Calculated properties

compound, symmetry, system, method, remark, surface energy [J/m²]
Ca6Ga7O16, I-43d, (211) surface, r2SCAN, -, 0.88
Sc2GeTe4, C2/m, (100) surface, r2SCAN, may be polar, 0.51
As3GeInZn(51-2) surface, "Cm, No. 8", -, r2SCAN+rVV10, -, 0.76
In2S5(510) surface, "C2/m, No. 12", -, r2SCAN+rVV10, perhaps lowered by a distortion, 0.26
BNiRh2Y(101) surface, "P4/mmm, No. 123", no spin, r2SCAN, -, 2.19
Pt2Sn3(10-11) surface, "P63/mmc, No. 194", -, r2SCAN+rVV10, -, 1.16
Hf8Sn7O32N, Fmmm, (001) surface, r2SCAN, -, 0.56
BaCa2In6O12, P-6, (10-11) surface, r2SCAN, -, 1.40